cuspidine (Ca4Si2O7F2) | DFT (r2SCAN) | ε_s: 8.4
MgCs3H5 (#140) | DFT (r2SCAN) | ε_s: 8.7
Ag2GeSeS2 (#36) | DFT (r2SCAN) | ε_s: 11.0
Sc2MnS4 (#12) | r²SCAN and HSE06 | ε_s: 17.5
iridium trifluoride (#167) | DFT (r2SCAN) | ε_s: 5.8
Ga2SiTe (#122) | r²SCAN and r²SCAN+rVV10 | ε_s: 14.5
Ni2BiBP2O10 (#11) | r²SCAN+U and HSE06 | ε_s: 11.7
Zr3HfO8 (#1) | DFT (r2SCAN) | ε_s: 24.7
β-CoCsO2 | r²SCAN+U and HSE06 (remark: has imaginary modes) | ε_s: 10.3
α-TeO2 (P41212) | DFT (r2SCAN) | ε_s: 21.2; vs experiment: static permittivity = 23.4 (single crystal, 298 K)
AlInCu2Te4 (#82) | r²SCAN and r²SCAN+rVV10 | ε_s: 11.7
CuGaAl4Se8 (P-42m) | DFT (r2SCAN) | ε_s: 8.8